Computed values

the aqueous [Cu(C10H13N2O8)(H2O)]²⁻ ion (distorted tetrahedral, singlet, ligand bound by 1 amine N and 2 carboxyl O, protonated at amine N; ligand, in any protonation state: ethylenediaminetetraacetate) was studied in ωB97M-V/SMD//B3LYP-D4 with no outer waters, where its HOMO eigenvalue equals -7.869 eV, its orbital energy of the possibly diffuse LUMO equals 0.878 eV, its implicit solvation energy equals -767.5 kJ mol⁻¹ and its dipole moment about the center of mass equals 16.11 D.

Within ωB97M-V/SMD//B3LYP-D4 with no outer waters, aqueous-phase [RuBr(H2O)5]+ (singlet state, octahedral geometry) is found to have a HOMO eigenvalue of -8.023 eV, an orbital energy of the possibly diffuse LUMO of 0.388 eV, an implicit solvation energy of -347.3 kJ mol⁻¹ and a dipole moment about the center of mass of 12.17 D.

aqueous [Ti(C2O4)2(H2O)3] (pentagonal bipyramidal, singlet, ligand bound by 4 carboxyl O; ligand, in any protonation state: oxalate) was studied in ωB97M-V/SMD//B3LYP-D4 with no outer waters, where its HOMO eigenvalue equals -10.418 eV, its orbital energy of the possibly diffuse LUMO equals -1.203 eV, its implicit solvation energy equals -273.7 kJ mol⁻¹ and its total dipole moment equals 20.59 D.

Within ωB97M-V/SMD//B3LYP-D4 with no outer waters, aqueous-phase [Hf(H3SiO4)(OH)2(H2O)3]+ (distorted octahedral, singlet, ligand bound by 1 O, protonated at O ×3; ligand, in any protonation state: silicate) is found to have a HOMO eigenvalue of -11.054 eV, an orbital energy of the possibly diffuse LUMO of 0.381 eV, an implicit solvation energy of -444.7 kJ mol⁻¹ and a dipole moment about the center of mass of 19.41 D.

Within ωB97M-V/SMD//B3LYP-D4 with no outer waters, [Ni(H2PO4)3(H2O)3]⁻(aq) (octahedral, triplet, ligand bound by 3 phosphoryl O, protonated at phosphoryl O ×6; ligand, in any protonation state: phosphate) is found to have a HOMO eigenvalue of -10.129 eV, an orbital energy of the possibly diffuse LUMO of 0.626 eV, an implicit solvation energy of -362.3 kJ mol⁻¹ and a dipole moment about the center of mass of 17.71 D.

[Sn(H2PO4)2(OH)2(H2O)2] (solvent: water) (octahedral, singlet, ligand bound by 2 phosphoryl O, protonated at phosphoryl O ×4; ligand, in any protonation state: phosphate) was studied in ωB97M-V/SMD//B3LYP-D4 with no outer waters, where its HOMO eigenvalue equals -11.017 eV, its orbital energy of the possibly diffuse LUMO equals 0.133 eV, its implicit solvation energy equals -227.1 kJ mol⁻¹ and its total dipole moment equals 20.61 D.